When La/V co-substituted anatase TiO$_{2}$ with 1 La and 1 V on the Ti sublattice per 8 f.u. (T = 0 K, single domain, strain fixed at the zero-stress geometry, most favorable configuration found, SG Cm, ideal anatase cell axes, a ≤ b) is calculated with LDA (remark: the same calculation in r2SCAN+rVV10 missed its lab check; functionals give different space groups; the cell is polar, so this may be a frozen ferroelectric's response), the secant permittivity along b between ±1 MV/cm is 58.2, the electric-field-induced polarisation in the b direction under 1 MV/cm is 5.07 μC/cm2 and the charged energy density for a b-axis field of 1 MV/cm is 2.36 J/cm³.

When rutile TiO$_{2}$ with 2 Ti replaced by Al and 2 O by Cl in a supercell of 8 formula units (lowest-energy ordering found, stress-free Cm structure, ideal rutile setting with a ≤ b, clamped single-domain response at 0 K) is calculated with r²SCAN+rVV10 with PBEsol's Born charges and ε∞ (remark: this method missed its lab check; the cell is polar, so this may be a frozen ferroelectric's response; undoped rutile TiO2 comes out much too soft), the c-axis relative permittivity between −1 and +1 MV/cm is 42.7, the field-induced polarisation along c at 1 MV/cm, stiffer sense is 3.68 μC/cm2, the stored energy density U for a 1 MV/cm field in the less polarizable sense of the c axis is 1.83 J/cm³, the P(1 MV/cm) − P(0) along c in the softer sense is 3.71 μC/cm2 and the stored energy density at 1 MV/cm along c (softer field polarity) is 1.84 J/cm³.

We ran r²SCAN+rVV10 with PBEsol's Born charges and ε∞ on perovskite CaTiO3 with 4 Sn for Ti in 8 formula units (one quasi-random cell, stress-free, space group P1, pseudocubic axes a ≤ b ≤ c, single domain at 0 K and fixed strain) (remark: this method missed its lab check; the field probably drives it into or near another form; the cell is polar, so this may be a frozen ferroelectric's response; r2SCAN+rVV10 overestimates undoped CaTiO3's permittivity) and found that its effective k value along a over ±1 MV/cm is 65.8, its P(1 MV/cm) − P(0) along a in the stiffer sense is 3.77 μC/cm2, its stored energy density at 1 MV/cm along a (stiffer field polarity) is 1.75 J/cm³, its field-induced polarization along a at 1 MV/cm (softer sense) is 7.70 μC/cm2 and its stored energy density at 1 MV/cm along a (softer field polarity) is 3.78 J/cm³.

When perovskite-phase SrSnO$_{3}$ (epitaxial (110) film, in-plane biaxial strain of -2%, orthorhombic Pnma, pseudocubic a ≤ b, monodomain, 0 K, strain held fixed) is calculated with r²SCAN+rVV10 with PBEsol's Born charges and ε∞ (remark: not checked against measurements), the effective dielectric constant perpendicular to the film plane over a ±1 MV/cm field range is 16.0, the field-induced polarization perpendicular to the film at 1 MV/cm is 1.33 μC/cm2 and the energy stored per unit volume at a through-thickness field of 1 MV/cm is 0.68 J/cm³.

When perovskite SrTiO$_{3}$:Ba (1 Ba_Sr per 4 f.u.) ((001) film clamped to the lattice of SrVO3, space group Cmm2, pseudocubic axes a ≤ b, single domain at 0 K and fixed strain) is calculated with PBEsol (remark: the same calculation in r2SCAN+rVV10 missed its lab check; for one orientation of the dopants; the cell is polar, so this may be a frozen ferroelectric's response; omits the quantum motion that keeps real SrTiO3 non-polar), the effective dielectric constant perpendicular to the film plane over a ±1 MV/cm field range is 39.4, the induced OOP polarization at 1 MV/cm (dielectrically stiffer sense) is 3.35 μC/cm2 and the volumetric energy storage density (ESD) at 1 MV/cm across the film thickness in the stiffer bias polarity is 1.67 J/cm³.

We ran r²SCAN+rVV10 with PBEsol's Born charges and ε∞ on rutile TiO$_{2}$ with 1 Ti replaced by Dy and 1 O by F in a supercell of 8 formula units (lowest-energy ordering found, stress-free Cm structure, ideal rutile setting with a ≤ b, clamped single-domain response at 0 K) (remark: this method missed its lab check; undoped rutile TiO2 comes out much too soft) and found that its secant permittivity along b between ±1 MV/cm is 68.9, its change in b-axis polarization from 0 to 1 MV/cm, for the stiffer sign of the field is 5.97 μC/cm2, its W$_{st}$ (1 MV/cm, E ∥ b, stiffer sense) is 2.98 J/cm³, its b-axis polarization induced by a 1 MV/cm field of the softer polarity is 6.05 μC/cm2 and its stored energy density U under an electric field of 1 MV/cm in the more polarizable sense along b is 3.03 J/cm³.

We ran LDA on anatase TiO2 with 4 Al for Ti and 2 O vacancies in 12 formula units (lowest arrangement found, stress-free, space group C2/c, the ideal anatase cell's axes a ≤ b, single domain at 0 K and fixed strain) (remark: the same calculation in r2SCAN+rVV10 missed its lab check) and found that its secant permittivity along b between ±1 MV/cm is 16.6, its electric-field-induced polarisation in the b direction under 1 MV/cm is 1.39 μC/cm2 and its charged energy density for a b-axis field of 1 MV/cm is 0.69 J/cm³.

We ran PBEsol on anatase TiO2 with 2 La for Ti and 1 Mo for Ti in 8 formula units (lowest arrangement found, stress-free, space group P1, the ideal anatase cell's axes a ≤ b, single domain at 0 K and fixed strain) (remark: the same calculation in r2SCAN+rVV10 missed its lab check; the anatase cell is probably only metastable; the anatase cell is partly reconstructed; the cell is polar, so this may be a frozen ferroelectric's response) and found that its effective k value along a over ±1 MV/cm is 46.1, its P(1 MV/cm) − P(0) along a in the stiffer sense is 3.22 μC/cm2, its stored energy density at 1 MV/cm along a (stiffer field polarity) is 1.51 J/cm³, its field-induced polarization along a at 1 MV/cm (softer sense) is 4.76 μC/cm2 and its stored energy density at 1 MV/cm along a (softer field polarity) is 2.44 J/cm³.

We ran PBEsol on Sr$_{3}$Ti$_{2}$O$_{7}$ in the Ruddlesden-Popper structure with 1 substitutional Ba on the Sr sublattice per 2-formula-unit cell (stress-free, space group Cmmm, the ideal Ruddlesden-Popper cell's axes a ≤ b, single domain at 0 K and fixed strain) (remark: the same calculation in r2SCAN+rVV10 missed its lab check) and found that its secant permittivity along b between ±1 MV/cm is 146, its electric-field-induced polarisation in the b direction under 1 MV/cm is 12.85 μC/cm2 and its charged energy density for a b-axis field of 1 MV/cm is 5.07 J/cm³.

When a (100) superlattice of rutile TiO2 and SiO2 (2 and 2 cation planes in turn, stress-free, space group Pmn21, the ideal rutile cell's axes, single domain at 0 K and fixed strain) is calculated with r²SCAN+rVV10 with PBEsol's Born charges and ε∞ (remark: this method missed its lab check; undoped rutile TiO2 comes out much too soft), the dielectric constant κ normal to the layers, averaged over the field range ±1 MV/cm is 21.7, the field-induced out-of-plane polarization at 1 MV/cm is 1.83 μC/cm2 and the energy storage density (ESD) for a cross-plane field of 1 MV/cm is 0.91 J/cm³.

We ran PBEsol on rutile TiO$_{2}$ with 2 Ti replaced by V and 2 O by N in a supercell of 8 formula units (stress-free P1 phase, most stable arrangement tested, ideal rutile frame with a ≤ b, single-domain state at fixed strain and 0 K) (remark: the same calculation in r2SCAN+rVV10 missed its lab check; the cell is polar, so this may be a frozen ferroelectric's response; undoped rutile TiO2 comes out much too soft) and found that its c-axis relative permittivity between −1 and +1 MV/cm is 83.8, its field-induced polarisation along c at 1 MV/cm, stiffer sense is 6.07 μC/cm2, its stored energy density U for a 1 MV/cm field in the less polarizable sense of the c axis is 2.90 J/cm³, its P(1 MV/cm) − P(0) along c in the softer sense is 8.60 μC/cm2 and its stored energy density at 1 MV/cm along c (softer field polarity) is 4.61 J/cm³.

We ran LDA on rutile TiO$_{2}$ with 1 Ti replaced by Al and 1 O by F in a supercell of 16 formula units (lowest-energy ordering found, stress-free Cm structure, ideal rutile setting with a ≤ b, clamped single-domain response at 0 K) (remark: the same calculation in r2SCAN+rVV10 missed its lab check; the cell is polar, so this may be a frozen ferroelectric's response; undoped rutile TiO2 comes out much too soft) and found that its c-axis relative permittivity between −1 and +1 MV/cm is 197, its field-induced polarisation along c at 1 MV/cm, stiffer sense is 16.73 μC/cm2, its stored energy density U for a 1 MV/cm field in the less polarizable sense of the c axis is 7.58 J/cm³, its P(1 MV/cm) − P(0) along c in the softer sense is 17.98 μC/cm2 and its stored energy density at 1 MV/cm along c (softer field polarity) is 8.15 J/cm³.